First-principles data

- SrPdCu (Imma, No. 74): DFT (r2SCAN) density ρ 7.33 g/cm³, formation energy with respect to competing phases 50 meV per atom, density of states at the Fermi level 0.25 per eV per atom
- PbSnTe2 (R-3m, No. 166): DFT (r2SCAN) density ρ 7.16 g/cm³, formation energy with respect to competing phases 4 meV per atom, cohesion energy 3.02 eV atom⁻¹
- MgCdPo2 (R3m): r²SCAN+rVV10 density ρ 6.22 g/cm³, formation energy with respect to competing phases 4 meV per atom, cohesion energy 2.52 eV atom⁻¹
- Mn2InMo3Se8 (R-3m): DFT (r2SCAN) density ρ 5.74 g/cm³, formation energy with respect to competing phases 157 meV per atom, cohesion energy 3.89 eV atom⁻¹